Formula & Space group & Case & Theory & Remark & Result \\
\hline
Y5InTe4 & I4/m & - & DFT (PBEsol) & - & bulk modulus B 64 GPa \\
NbMoSi & Pnma & neutral Si vacancy, 24-atom host supercell & r2SCAN meta-GGA & - & average outward displacement of the defect's nearest neighbors -0.053 angstrom; displacement d$_{max}$ of the most displaced host atom 0.122 angstrom \\
RuPd$_{3}$Si$_{3}$Ge & Pm & - & HSE06 hybrid DFT & doubtful: it includes the strain energy of another functional's geometry & mixing energy relative to RuPd$_{3}$Ge$_{4}$ and RuPd$_{3}$Si$_{4}$ in the Pm structure 15.19 meV per atom \\
Ca2B2SiO7 & P-421m & (100) surface, 7.1 Å film & optB88-vdW & - & valence band maximum below the vacuum level 6.07 eV \\